{"formula": "Ca2FeH6", "sg": "Fm-3m", "xc": "HSE06", "theoretical minimum direct band gap [eV]": 3.91}
{"formula": "rhombohedral GaO3Sc", "sg": "R-3", "xc": "PBE", "formation energy from the elements [eV per atom]": -2.62}